{"compound": "Cs6Cu3Cl10", "space_group": "P1", "method": "r²SCAN+rVV10", "remark": "the magnetic order is undecided", "total magnetic moment per atom [μB/atom]": 0.05}
{"compound": "PbMg(TeO3)2", "space_group": "R-3", "method": "DFT (r2SCAN)", "mean atomic volume [A^3/atom]": 15.6}